Computed values

At the r2SCAN+rVV10 level, a shorted metal-ferroelectric-metal structure of Pca2_1 Hf0.5Zr0.5O2(001) with O-terminated RuO2(100) as top and bottom electrodes (8 cation planes thick, ordered alloy, rutile RuO2 strained to fit the film, abrupt single-domain model, polarization counted from cubic fluorite, with 1 O added for each outermost cation at its top interface, polarized toward the top interface, at the interface that the polarization points toward) (remark: not checked against measurements; the film reconstructed here) shows an areal density of contacts from the film's O to the electrode's Ru of 7.6 per nm², a shortest length of contacts from the film's O to the electrode's Ru of 1.75 Å, a mean length of contacts from the film's O to the electrode's Ru of 1.82 Å, an areal density of contacts from the film's Hf to the electrode's O of 2.5 per nm², a shortest length of contacts from the film's Hf to the electrode's O of 2.16 Å and a mean length of contacts from the film's Hf to the electrode's O of 2.18 Å.
At the r2SCAN+rVV10 level, a shorted capacitor of tetragonal (P4mm) PbTiO3 (001) between Ru(0001) electrodes (11 cation planes thick, ending in TiO2, hcp Ru strained to fit the film, abrupt single-domain model, at the interface that the polarization points away from) (remark: not checked against measurements) shows an areal density of contacts from the film's O to the electrode's Ru of 16.0 per nm², a shortest length of contacts from the film's O to the electrode's Ru of 2.05 Å, a mean length of contacts from the film's O to the electrode's Ru of 2.16 Å, an areal density of contacts from the film's Ti to the electrode's Ru of 26.6 per nm², a shortest length of contacts from the film's Ti to the electrode's Ru of 2.77 Å and a mean length of contacts from the film's Ti to the electrode's Ru of 3.15 Å.